NaCe₃GeS₇ (space group P6₃) | DFT-r2SCAN | c-axis electron effective mass: 11 m0